PBEsol ΔSCF on r2SCAN+rVV10 geometries run on clean RuAl(110) surface, surface Ru atom (bonded to H, 6 Al and 4 Ru, and to C of the adsorbate; 0.1 Å above the adsorbate-free surface's top heavy atom; one of 2 alike) beside intact adsorbed Sn(NMe2)4, surface coverage 1.00 nm⁻² (remark: its lab check passed, but had no case like this; partly dissociated, with a bond stretched by over 18%; at best metastable, as a reacted form is lower) finished: Ru 3d5/2 chemical shift referenced to the substrate's own Ru 3d5/2 line = 0.06 eV